First-principles data

AgCuZrTe₃ (C2/m, no. 12) / r2SCAN+rVV10 / electron density of states mass: 2.3 m_e / effective density of conduction states at 300 K: 8.5e+19 per cm³ / distance to the next conduction band: 0.21 eV / hole mass: 0.40 m_e / hole density of states mass: 0.63 m_e / effective density of valence states at 300 K: 1.2e+19 per cm³
CaBiO₃ (R3, no. 146) / DFT-r2SCAN / electron density of states mass: 1.5 m_e / effective density of conduction states at 300 K: 4.7e+19 per cm³ / distance to the next conduction band: 3.30 eV / hole mass: 1.8 m_e / hole density of states mass: 7.6 m_e / effective density of valence states at 300 K: 5.2e+20 per cm³